compound & space group & method & result \\
\hline
Fe3 La2 O9 Sr1 & #14 & r²SCAN+U & shortest Fe–O bond length 1.96 angstrom; shortest La–O bond length 2.42 angstrom; shortest Sr–O bond length 2.52 angstrom \\
Ir2 Ta1 & #12 & r2SCAN meta-GGA & shortest Ta–Ir bond length 2.71 angstrom \\
Ba3PoO6 & P21/c & r2SCAN meta-GGA & shortest Po–O bond length 2.05 angstrom; shortest Ba–O bond length 2.56 angstrom \\
Pu3 Rb4 Te8 U1 & #166 & r²SCAN+rVV10 & shortest Pu–Te bond length 3.16 angstrom; shortest U–Te bond length 3.17 angstrom; shortest Rb–Te bond length 3.63 angstrom \\
Al1 Ho1 Pt1 & #62 & r2SCAN meta-GGA & shortest Pt–Al bond length 2.58 angstrom; shortest Ho–Pt bond length 2.83 angstrom \\
Rh5Al & Cmmm & r2SCAN meta-GGA & shortest Rh–Al bond length 2.68 angstrom; shortest Rh–Rh distance 2.68 angstrom \\
Ce3 Pb2 Pd1 Pt2 Tl1 & #38 & r2SCAN meta-GGA & shortest Pd–Pb bond length 2.84 angstrom; shortest Pd–Tl bond length 2.86 angstrom; shortest Pt–Tl bond length 2.97 angstrom; shortest Ce–Pt bond length 3.10 angstrom \\
B2 Fe5 Mo1 Ti2 & #127 & r2SCAN meta-GGA & shortest Fe–B bond length 2.05 angstrom; shortest Mo–Fe bond length 2.44 angstrom; shortest Ti–B bond length 2.51 angstrom \\